First-principles data

Hf6Al2CN(110) (C2/m), slab thickness = 12.7 Å | PBEsol | computed band gap 0.00 eV
Rb2CrF6 (Fm-3m) | revPBE (remark: doubtful) | DOS within ~0.4 eV of E_F 0.426 states/eV per atom | spin polarization near the Fermi level 100 %